| Formula | System | Method | Remark | C 1s core-electron binding energy (CEBE) from the adsorbate-free substrate's vacuum level on a scale anchored to one measured line [eV] |
|---|---|---|---|---|
| hydroxylated α-cristobalite SiO2(101) (single silanols, 4.9 OH/nm²) | C atom (in a molecule with no bond to the surface; bonded to 2 H, C and S) of intact adsorbed BuSH, surface concentration Γ = 0.61 nm⁻² | HSE06 ΔSCF on r2SCAN+rVV10 geometries | its lab check passed, but had no case like this | 291.02 |